Task: estimate the r²SCAN result for copper diselenide (P63/mmc, No. 194).
Answer: states at the Fermi level 0.48 per eV per atom

Task: estimate the r²SCAN result for BePt4Pa2Si3 (P-4m2, No. 115).
Answer: states at the Fermi level 0.51 per eV per atom